DFT results

With hybrid DFT (HSE06), we obtain for In substituting for Zn in Ba4Mg3Zn (P4/mmm) (1 in 4) a D(E) averaged from about 0.4 eV below to about 0.4 eV above EF of 0.787 states/eV per atom.

Calculations on a W atom occupying a Nb lattice site (WNb) (next to 8 Nb) in Mo₇Nb₉ (Pm3̄m, #221) (substituted fraction x = 1/18) with DFT (PBEsol) yield a ΔE_sub of -0.04 eV.

With hybrid DFT (HSE06), we obtain for a thin (0001)-oriented layer of Rh (~13 Å thick, outermost Rh replaced by Ni) a magnetic moment of 1.18 Bohr magnetons per atom.

Calculations on Cu₂Nb(112̄0) (P6/mmm, #191) (10.6 Å thick film) with mBEEF (remark: doubtful: it includes the strain energy of another functional's geometry) yield a γ_surf of 2.19 J/m².

With hybrid DFT (HSE06), we obtain for AlCuNi(010) (Cmcm, #63) (5.9 Å thick film) a work function of 4.58 eV.

With DFT (r2SCAN), we obtain for Cd₂Mg₃Se₉Zn₄ (Cm, #8) a V/N of 25.1 Å3/atom.

Calculations on the (010) surface of Ga5PAs3Sb (Cm) (4.0 Å film) with HISS+SOC yield an EA of 3.47 eV.

Calculations on the neutral Xe interstitial (Xeᵢ) in cubic As₃Yb₄ (28-atom host supercell) with DFT (PBEsol) yield a D(E) averaged from about 0.4 eV below to about 0.4 eV above EF of 0.362 states/eV per atom.

With HISS, we obtain for the (001) surface of Cs2MnSnTe4 (Fddd) (6.3 Å film) an EA of 2.86 eV.

With HSE03, we obtain for BBaBiO₄(001) (C2/m, #12) (12.8 Å thick film) (remark: doubtful: it includes the strain energy of another functional's geometry) a γ_surf of 0.18 J/m².

Calculations on PdRu₅Zr₆(001) (Immm, #71) (13.8 Å thick film) with HISS (remark: doubtful: it includes the strain energy of another functional's geometry) yield a γ_surf of 2.35 J/m².

With DFT (r2SCAN), we obtain for a neutral Ni vacancy defect (VNi) (site 2 of 2) in CuInNi₂ (I4̄m2, #119) (32-atom host supercell) an average outward displacement of the defect's nearest neighbors of -0.001 Å and a maximum host-atom displacement of 0.078 Å.

Calculations on CuIn₄Pd(100) (I422, #97) (6.6 Å thick film) with DFT (r2SCAN) yield a mean nearest-neighbour distance of 2.719 Å, a slab thickness between the outermost nuclei of 5.650 Å and a shortest nearest-neighbor distance of 2.696 Å.

With DFT (r2SCAN), we obtain for the (001) surface of MgInBr3 (Pnma) (22.7 Å film) a mean nearest-neighbour distance of 2.739 Å, a slab thickness between the outermost nuclei of 21.99 Å and a shortest nearest-neighbor distance of 2.605 Å.

With hybrid DFT (HSE06), we obtain for the (110) surface of CaMgYZn (P4mm) (10.1 Å film) a work function of 3.15 eV.

With DFT (PBEsol), we obtain for AlBN₂ (P3m1, #156) a V/N of 8.2 Å3/atom.